First-principles data

| Crystal | System | Method | Shortest Zn_ads–O_surf bond distance [angstrom] | Largest change in zinc-carbon bond length on adsorption [angstrom] |
|---|---|---|---|---|
| ZnEt2 adsorbed on hydroxylated wurtzite ZnO(10-10), with 3.0 terminal OH, 3.0 bridging OH and 3.0 H2O per nm² | coverage 0.75 per nm², intact | r2SCAN+rVV10 | 2.42 | 0.026 |